Computed values

[r²SCAN+rVV10] antipolar Pbca phase of HfO₂ with Sr substituted on 3.12% of the cation sites and 1.56% of the O sites vacant for charge compensation, cell and ions relaxed to zero stress, single Hf₃₁SrO₆₃ SQS cell: CN_eff(Sr) = 6.3, mean interatomic distance from Sr to its bonded neighbors = 2.458 Å, CN_eff(Hf) = 6.7, mean interatomic distance from Hf to its bonded neighbors = 2.129 Å, CN_eff(O) = 3.4, mean interatomic distance from O to its bonded neighbors = 2.129 Å
[r²SCAN+rVV10] tetragonal (P42/nmc) ZrO2 with Sr on 3.12% of the cation sites and compensating vacancies on 1.56% of the O sites, clamped to the polar phase's (001) plane at +1% biaxial strain, in its own lowest orientation, one quasi-random Zr31SrO63 cell (remark: the tetragonal cell is distorted, and is tetragonal only on average): CN_eff(Sr) = 6.7, mean interatomic distance from Sr to its bonded neighbors = 2.468 Å, CN_eff(Zr) = 6.2, mean interatomic distance from Zr to its bonded neighbors = 2.138 Å, CN_eff(O) = 3.1, mean interatomic distance from O to its bonded neighbors = 2.142 Å
[r²SCAN+rVV10] Pb-alloyed RP Sr₃Ti₂O₇ (4 Sr → Pb per 2 f.u.), energetically most favorable arrangement found, stress-free cell (C2/m) (remark: not checked against measurements; functionals give different space groups): CN_eff(Sr) = 11.8, maximum Sr displacement from the ideal position = 0.00 Å, ⟨Ti–X⟩ bond length = 1.929 Å, shortest Ti bond length = 1.802 Å, CN_eff(Ti) = 5.3, maximum Ti displacement from the ideal position = 0.08 Å
[r²SCAN+rVV10] tetragonal (P42/nmc) HfO2 with Sr on 3.12% of the cation sites and compensating vacancies on 1.56% of the O sites, clamped to the polar phase's (111) plane at -3% biaxial strain, in its own lowest orientation, one quasi-random Hf31SrO63 cell (remark: the tetragonal cell is distorted, and is tetragonal only on average): CN_eff(Sr) = 6.6, mean interatomic distance from Sr to its bonded neighbors = 2.434 Å, CN_eff(Hf) = 6.4, mean interatomic distance from Hf to its bonded neighbors = 2.118 Å, CN_eff(O) = 3.3, mean interatomic distance from O to its bonded neighbors = 2.123 Å
[r²SCAN+rVV10] perovskite (SrTiO₃)_4 containing 1 substitutional Ba at Sr positions, (110) film biaxially strained by 0%, Pm structure (remark: not checked against measurements; for one orientation of the dopants): CN_eff(Sr) = 11.9, maximum Sr displacement from the ideal position = 0.08 Å, ⟨Ti–X⟩ bond length = 1.952 Å, shortest Ti bond length = 1.890 Å, CN_eff(Ti) = 5.8, maximum Ti displacement from the ideal position = 0.11 Å
[r²SCAN+rVV10] P42/nmc tetragonal ZrO₂, Sr on 6.25% of cation sites, compensating O vacancies on 3.12% of O sites, on a (111) polar-phase template at 0% epitaxial strain, in its own energetically favored orientation, one Zr₃₀Sr₂O₆₂ quasirandom configuration: CN_eff(Sr) = 7.8, mean interatomic distance from Sr to its bonded neighbors = 2.464 Å, CN_eff(Zr) = 6.6, mean interatomic distance from Zr to its bonded neighbors = 2.153 Å, CN_eff(O) = 3.4, mean interatomic distance from O to its bonded neighbors = 2.163 Å
[r²SCAN+rVV10] Pca2₁ Hf₀.₅Zr₀.₅O₂ with 3.12% Sr on cation sites, compensated by vacancies on 1.56% of O sites, (001) film, in-plane biaxial strain -2%, a single quasi-random Zr₁₆Hf₁₅SrO₆₃ configuration: CN_eff(Sr) = 6.2, mean interatomic distance from Sr to its bonded neighbors = 2.426 Å, CN_eff(Hf) = 6.7, mean interatomic distance from Hf to its bonded neighbors = 2.114 Å, CN_eff(Zr) = 6.7, mean interatomic distance from Zr to its bonded neighbors = 2.128 Å
[r²SCAN+rVV10] P42/nmc tetragonal Hf₀.₅Zr₀.₅O₂, Sr on 3.12% of cation sites, compensating O vacancies on 1.56% of O sites, cell and ions relaxed to zero stress, single Zr₁₆Hf₁₅SrO₆₃ SQS cell (remark: the tetragonal cell is distorted, and is tetragonal only on average): CN_eff(Sr) = 7.0, mean interatomic distance from Sr to its bonded neighbors = 2.476 Å, CN_eff(Hf) = 6.5, mean interatomic distance from Hf to its bonded neighbors = 2.126 Å, CN_eff(Zr) = 6.6, mean interatomic distance from Zr to its bonded neighbors = 2.148 Å
[r²SCAN+rVV10] perovskite (SrTiO₃)_8 containing 2 substitutional Ba at Sr positions, stress-free monoclinic Cm structure, one SQS configuration (remark: not checked against measurements): CN_eff(Sr) = 11.9, maximum Sr displacement from the ideal position = 0.08 Å, ⟨Ti–X⟩ bond length = 1.952 Å, shortest Ti bond length = 1.878 Å, CN_eff(Ti) = 5.8, maximum Ti displacement from the ideal position = 0.12 Å